Task: estimate the HISS result for V_O with added H near the a-ZrO2/a-Al2O3 interface (distance from interface 1 into the amorphous ZrO2: 5.4 Å) (remark: one site in one model; the glass itself may hold the carrier; includes a wider rearrangement of the stack; its depth differs with its charge; the same calculation in HSE06 missed its lab check).
Answer: (+1/-1) charge transition level above the a-ZrO2 VBM 5.01 eV